Calculated properties

PBEsol run on Sc6RhAs2 [P-62m], (10-10) surface, 19.0 Å film finished: E_surf = 1.07 J m-2
HSE06 run on (10-10)-oriented hexagonal Al3 Nb2 Ru1 surface [P63/mmc, #194], 8.9 Å slab (remark: doubtful: it includes the strain energy of another functional's geometry) finished: E_surf = 1.84 J m-2
MACE-MPA-0 (machine-learned potential) run on MnFeS3 [P21/m], (010) surface, 11.3 Å film finished: E_surf = 0.47 J m-2
PBEsol run on (010)-oriented monoclinic N1 O3 Sc3 surface [P21/m, #11], 7.8 Å slab finished: E_surf = 1.98 J m-2
r2SCAN+rVV10 run on (10-11)-oriented trigonal F6 Mn2 Sr1 surface [P-31m, #162], 7.0 Å slab (remark: doubtful: it includes the strain energy of another functional's geometry) finished: E_surf = 0.56 J m-2
r²SCAN run on (001)-oriented orthorhombic Cl5 Cs2 Ir1 O1 surface [Cmcm, #63], 8.6 Å slab finished: E_surf = 0.11 J m-2
PET-OMat-S (machine-learned potential) run on (100)-oriented tetragonal Ca1 Ge2 Pt1 Zn1 surface [I-4m2, #119], 8.3 Å slab finished: E_surf = 0.74 J m-2
PBEsol run on Co2Ag [P-3m1], (10-10) surface, 9.1 Å film finished: E_surf = 1.40 J m-2
PBEsol run on (11-20)-oriented rhombohedral ordered In0.5Ga0.5F3 surface [R-3, #148], 5.2 Å slab finished: E_surf = 0.68 J m-2
r²SCAN run on (10-10)-oriented rhombohedral Ni3 Pd1 surface [R-3m, #166], 5.2 Å slab finished: E_surf = 1.99 J m-2
r²SCAN run on (100)-oriented tetragonal Hf1 In3 Pd4 surface [I4/mmm, #139], 11.6 Å slab finished: E_surf = 1.11 J m-2
PET-OMat-S (machine-learned potential) run on (101)-oriented tetragonal Cu1 Nb5 surface [P4/mmm, #123], 12.4 Å slab finished: E_surf = 2.30 J m-2
PBEsol run on UAl4 [Imma], (100) surface, 4.3 Å film (remark: not the ground state) finished: E_surf = 1.51 J m-2
PBEsol run on (100)-oriented orthorhombic Ag1 P1 S1 surface [Pnma, #62], 5.9 Å slab finished: E_surf = 0.27 J m-2
revTPSS run on (010)-oriented monoclinic Be2 Mg1 Se3 surface [Cc, #9], 5.8 Å slab (remark: doubtful: it includes the strain energy of another functional's geometry) finished: E_surf = 0.52 J m-2
PET-OMat-S (machine-learned potential) run on FePd3Cu [Cmcm], (100) surface, 5.8 Å film finished: E_surf = 1.64 J m-2
HSE06 run on (101)-oriented tetragonal Ir4 Ni1 Y5 surface [P4/mmm, #123], 9.8 Å slab (remark: doubtful: it includes the strain energy of another functional's geometry) finished: E_surf = 1.84 J m-2
PET-OMat-S (machine-learned potential) run on (010)-oriented monoclinic Al1 As4 B1 Ga2 surface [Cm, #8], 9.6 Å slab finished: E_surf = 0.52 J m-2
LDA run on (10-10)-oriented trigonal Ga2 In1 Ni2 surface [P-3m1, #164], 11.0 Å slab (remark: doubtful: it includes the strain energy of another functional's geometry) finished: E_surf = 1.71 J m-2
PBEsol+D3 run on (010)-oriented monoclinic Ag2 Cd1 Ge1 Se1 Te3 surface [Cm, #8], 8.8 Å slab (remark: doubtful: it includes the strain energy of another functional's geometry) finished: E_surf = 0.56 J m-2
r2SCAN+SOC run on (001)-oriented tetragonal Pd4 Ti4 Zn1 surface [I4/mmm, #139], 3.8 Å slab (remark: doubtful: it includes the strain energy of another functional's geometry) finished: E_surf = 1.85 J m-2
PET-OMat-S (machine-learned potential) run on (110)-oriented cubic In1 Mg1 Ni1 Rh1 surface [F-43m, #216], 4.4 Å slab finished: E_surf = 1.12 J m-2
PBEsol run on SrAsH [P21/m], (110) surface, 9.5 Å film finished: E_surf = 0.37 J m-2
PBEsol run on VSn [I4/mmm], (001) surface, 22.3 Å film finished: E_surf = 0.70 J m-2